Computed values

a-SiO2 functionalized with OH at 4.1 groups/nm², N atom (in C7H18NSi, which has no bond to the surface; bonded to H, 2 C and Si; donating an H bond to O) of reacted trimethyl(pyrrolidino)silane (turned into C7H18NSi (with H from the slab, with no bond to the surface)), coverage 0.69 per nm² by r²SCAN ΔSCF on r²SCAN+rVV10 geometries (remark: not checked against measurements; one small patch, and a learned potential made the glass; the surface is metastable, as it has a lower form; other products may be lower) → core-level N 1s binding-energy shift (relative to N bonded to 2 C and Si in gaseous SiMe3(NC4H8)) 2.42 eV, initial-state part of the N 1s shift (relative to N bonded to 2 C and Si in gaseous SiMe3(NC4H8)) 3.11 eV, final-state (screening) part of the N 1s shift (relative to N bonded to 2 C and Si in gaseous SiMe3(NC4H8)) -0.69 eV